{"compound": "cubic Al3Ge", "space_group": "Pm-3m, no. 221", "method": "PET-OMAD-S (machine-learned potential)", "longitudinal speed of sound in a polycrystal [km/s]": 5.066, "transverse speed of sound in a polycrystal [km/s]": 2.269, "elastic Debye temperature [K]": 299.2}
{"compound": "orthorhombic GaZn2LaGe", "space_group": "Imm2, no. 44", "method": "PBEsol", "longitudinal speed of sound in a polycrystal [km/s]": 4.348, "transverse speed of sound in a polycrystal [km/s]": 2.393, "elastic Debye temperature [K]": 297.3}
{"compound": "cubic GaRuSr2O6", "space_group": "Fm-3m, no. 225", "method": "SevenNet-0 (machine-learned potential)", "remark": "not the ground state", "longitudinal speed of sound in a polycrystal [km/s]": 6.356, "transverse speed of sound in a polycrystal [km/s]": 3.414, "elastic Debye temperature [K]": 490.2}
{"compound": "orthorhombic Cd3BeSe2Te2", "space_group": "Fmm2, no. 42", "method": "SG4", "longitudinal speed of sound in a polycrystal [km/s]": 3.637, "transverse speed of sound in a polycrystal [km/s]": 1.806, "elastic Debye temperature [K]": 199.7}
{"compound": "orthorhombic ZnPSe", "space_group": "Pmn21, no. 31", "method": "PBEsol", "longitudinal speed of sound in a polycrystal [km/s]": 4.488, "transverse speed of sound in a polycrystal [km/s]": 2.279, "elastic Debye temperature [K]": 286.0}
{"compound": "cubic InRuBa2O6", "space_group": "Fm-3m, no. 225", "method": "MACE-MPA-0 (machine-learned potential)", "remark": "not the ground state", "longitudinal speed of sound in a polycrystal [km/s]": 5.741, "transverse speed of sound in a polycrystal [km/s]": 3.198, "elastic Debye temperature [K]": 435.8}
{"compound": "RhAu3", "space_group": "Pm-3m", "method": "r2SCAN", "longitudinal speed of sound in a polycrystal [km/s]": 3.443, "transverse speed of sound in a polycrystal [km/s]": 1.138, "elastic Debye temperature [K]": 151.2}
{"compound": "YSc3Al4Ge4", "space_group": "Cm", "method": "PBEsol", "longitudinal speed of sound in a polycrystal [km/s]": 5.985, "transverse speed of sound in a polycrystal [km/s]": 3.490, "elastic Debye temperature [K]": 438.4}
{"compound": "orthorhombic AlZn2Mn3", "space_group": "Cmmm, no. 65", "method": "PBEsol", "longitudinal speed of sound in a polycrystal [km/s]": 5.735, "transverse speed of sound in a polycrystal [km/s]": 3.240, "elastic Debye temperature [K]": 459.7}
{"compound": "tetragonal HgBeMg2Te4", "space_group": "P-42m, no. 111", "method": "HSE06", "longitudinal speed of sound in a polycrystal [km/s]": 3.603, "transverse speed of sound in a polycrystal [km/s]": 1.879, "elastic Debye temperature [K]": 199.6}
{"compound": "cubic ZnHgYLa", "space_group": "F-43m, no. 216", "method": "PET-OMat-S (machine-learned potential)", "longitudinal speed of sound in a polycrystal [km/s]": 3.145, "transverse speed of sound in a polycrystal [km/s]": 1.595, "elastic Debye temperature [K]": 178.1}
{"compound": "monoclinic K4NaCsI6", "space_group": "C2/m, no. 12", "method": "PBEsol", "longitudinal speed of sound in a polycrystal [km/s]": 2.397, "transverse speed of sound in a polycrystal [km/s]": 1.309, "elastic Debye temperature [K]": 123.8}
{"compound": "Y2Zn3Al", "space_group": "Cm", "method": "PBEsol", "longitudinal speed of sound in a polycrystal [km/s]": 4.969, "transverse speed of sound in a polycrystal [km/s]": 2.916, "elastic Debye temperature [K]": 357.6}
{"compound": "tetragonal NbTa5Si4", "space_group": "P4/m, no. 83", "method": "PBEsol", "longitudinal speed of sound in a polycrystal [km/s]": 5.695, "transverse speed of sound in a polycrystal [km/s]": 3.234, "elastic Debye temperature [K]": 429.5}
{"compound": "monoclinic AuAg2Pd6Lu3", "space_group": "C2/m, no. 12", "method": "PBEsol", "longitudinal speed of sound in a polycrystal [km/s]": 4.137, "transverse speed of sound in a polycrystal [km/s]": 2.090, "elastic Debye temperature [K]": 272.4}
{"compound": "cubic Al3Co2Si", "space_group": "Pn-3m, no. 224", "method": "PBEsol", "longitudinal speed of sound in a polycrystal [km/s]": 6.913, "transverse speed of sound in a polycrystal [km/s]": 3.510, "elastic Debye temperature [K]": 485.3}
{"compound": "orthorhombic GaZn2InSr", "space_group": "Imm2, no. 44", "method": "PBEsol", "longitudinal speed of sound in a polycrystal [km/s]": 3.991, "transverse speed of sound in a polycrystal [km/s]": 2.290, "elastic Debye temperature [K]": 273.2}
{"compound": "cubic SnAgAu", "space_group": "F-43m, no. 216", "method": "PET-OMAD-S (machine-learned potential)", "longitudinal speed of sound in a polycrystal [km/s]": 2.955, "transverse speed of sound in a polycrystal [km/s]": 0.766, "elastic Debye temperature [K]": 93.23}
{"compound": "triclinic Al2Au2SeS3", "space_group": "P1, no. 1", "method": "PBEsol", "longitudinal speed of sound in a polycrystal [km/s]": 4.274, "transverse speed of sound in a polycrystal [km/s]": 2.208, "elastic Debye temperature [K]": 275.2}
{"compound": "tetragonal Zn2Au4YLa5", "space_group": "I4mm, no. 107", "method": "PBEsol", "longitudinal speed of sound in a polycrystal [km/s]": 3.215, "transverse speed of sound in a polycrystal [km/s]": 1.536, "elastic Debye temperature [K]": 176.1}
{"compound": "Zr4Si3Ge5", "space_group": "Cm", "method": "PBEsol", "longitudinal speed of sound in a polycrystal [km/s]": 6.104, "transverse speed of sound in a polycrystal [km/s]": 3.681, "elastic Debye temperature [K]": 469.5}
{"compound": "monoclinic AuPd3Pt8", "space_group": "C2/m, no. 12", "method": "r2SCAN", "longitudinal speed of sound in a polycrystal [km/s]": 4.075, "transverse speed of sound in a polycrystal [km/s]": 1.712, "elastic Debye temperature [K]": 232.0}
{"compound": "monoclinic Pt3Ti2", "space_group": "C2/m, no. 12", "method": "PBEsol", "longitudinal speed of sound in a polycrystal [km/s]": 4.757, "transverse speed of sound in a polycrystal [km/s]": 2.398, "elastic Debye temperature [K]": 324.2}
{"compound": "cubic AlCuScLi", "space_group": "F-43m, no. 216", "method": "MACE-MPA-0 (machine-learned potential)", "longitudinal speed of sound in a polycrystal [km/s]": 6.350, "transverse speed of sound in a polycrystal [km/s]": 3.982, "elastic Debye temperature [K]": 526.0}
{"compound": "cubic BiRuZrLi", "space_group": "F-43m, no. 216", "method": "PET-OMAD-S (machine-learned potential)", "longitudinal speed of sound in a polycrystal [km/s]": 4.394, "transverse speed of sound in a polycrystal [km/s]": 2.286, "elastic Debye temperature [K]": 294.9}
{"compound": "cubic RhVTaTi", "space_group": "F-43m, no. 216", "method": "PET-OMAD-S (machine-learned potential)", "longitudinal speed of sound in a polycrystal [km/s]": 4.949, "transverse speed of sound in a polycrystal [km/s]": 2.323, "elastic Debye temperature [K]": 316.7}
{"compound": "K3Y2LuTe6", "space_group": "C2/m", "method": "HSE06", "longitudinal speed of sound in a polycrystal [km/s]": 3.349, "transverse speed of sound in a polycrystal [km/s]": 1.958, "elastic Debye temperature [K]": 197.0}
{"compound": "monoclinic KRb3Cs2At6", "space_group": "Cm, no. 8", "method": "PBEsol", "longitudinal speed of sound in a polycrystal [km/s]": 1.825, "transverse speed of sound in a polycrystal [km/s]": 0.970, "elastic Debye temperature [K]": 85.71}
{"compound": "monoclinic CdZnCo4Zr2Hf2", "space_group": "C2, no. 5", "method": "PBEsol", "longitudinal speed of sound in a polycrystal [km/s]": 4.695, "transverse speed of sound in a polycrystal [km/s]": 2.211, "elastic Debye temperature [K]": 295.9}
{"compound": "cubic Mo7Ta", "space_group": "Im-3m, no. 229", "method": "EAM (force field)", "longitudinal speed of sound in a polycrystal [km/s]": 6.078, "transverse speed of sound in a polycrystal [km/s]": 3.227, "elastic Debye temperature [K]": 427.4}
{"compound": "triclinic Sc3YS8", "space_group": "P1, no. 1", "method": "PBEsol", "longitudinal speed of sound in a polycrystal [km/s]": 6.216, "transverse speed of sound in a polycrystal [km/s]": 3.251, "elastic Debye temperature [K]": 400.5}
{"compound": "triclinic SnSi5C6", "space_group": "P1, no. 1", "method": "r2SCAN", "longitudinal speed of sound in a polycrystal [km/s]": 9.906, "transverse speed of sound in a polycrystal [km/s]": 6.136, "elastic Debye temperature [K]": 888.1}